r2SCAN molecular dynamics gives the recoil ejection of Si from the surface of Si(100)-(2×1), with one Cl on each dimer atom (kick along the outward normal to the Si atom, which has 4 Si-Si bonds to the surface and lies 3.15 Å below the highest atom, 1.18 nm² cell at 0 K, one trajectory after a recoil of 13.44 eV) a pull-back force on Si at 203.5 fs of 0.12 eV/Å.